{"compound": "Al2AsIn2P3", "space_group": "Cm", "method": "DFT (PBEsol)", "frequency of the highest optical mode at Γ in the computed cell [cm-1]": 426.8}
{"compound": "Cd2SSe", "space_group": "P-4m2", "method": "r2SCAN meta-GGA", "frequency of the highest optical mode at Γ in the computed cell [cm-1]": 270.2, "mixing enthalpy with respect to F-43m CdS and F-43m CdSe [meV/atom]": 5.679}
{"compound": "I-AuBr", "method": "DFT (PBEsol)", "frequency of the highest optical mode at Γ in the computed cell [cm-1]": 241.7}
{"compound": "As2BiSbSeTe5", "space_group": "Cm", "method": "PET-MAD-S 1.6+D3(BJ) (machine-learned potential)", "frequency of the highest optical mode at Γ in the computed cell [cm-1]": 197.0, "mixing enthalpy with respect to Cm BiSb3SeTe5 and Cm BiAs3SeTe5 [meV/atom]": 18.05}
{"compound": "zinc-blende GeSi", "method": "DFT (PBEsol)", "frequency of the highest optical mode at Γ in the computed cell [cm-1]": 409.4}
{"compound": "PbS2SeSn2", "space_group": "Cmcm", "method": "DFT (PBEsol)", "frequency of the highest optical mode at Γ in the computed cell [cm-1]": 185.4}
{"compound": "ilmenite CdO3Ti", "method": "DFT (PBEsol)", "frequency of the highest optical mode at Γ in the computed cell [cm-1]": 677.0}
{"compound": "TaVMoWO11", "space_group": "R3m", "method": "PET-MAD-S 1.6+D3(BJ) (machine-learned potential)", "frequency of the highest optical mode at Γ in the computed cell [cm-1]": 1037, "mixing enthalpy with respect to R3m TaVMo2O11 and R3m TaVW2O11 [meV/atom]": -0.218}
{"compound": "AlInN5Sc3", "space_group": "Imm2", "method": "PET-OMat-S+D3(BJ) (machine-learned potential)", "frequency of the highest optical mode at Γ in the computed cell [cm-1]": 681.5, "mixing enthalpy with respect to Immm Al2Sc3N5 and Immm In2Sc3N5 [meV/atom]": 37.16}
{"compound": "CGeSi2", "space_group": "P-4m2", "method": "PET-MAD-S 1.6 (machine-learned potential)", "frequency of the highest optical mode at Γ in the computed cell [cm-1]": 650.9}
{"compound": "Si3Sn", "space_group": "P-4m2", "method": "DFT (PBEsol)", "frequency of the highest optical mode at Γ in the computed cell [cm-1]": 453.7, "ΔE_mix vs. Fd-3m Si and Fd-3m Sn [meV/atom]": 114.4}
{"compound": "zinc-blende CdSe", "space_group": "F-43m", "method": "BLYP", "frequency of the highest optical mode at Γ in the computed cell [cm-1]": 173.9}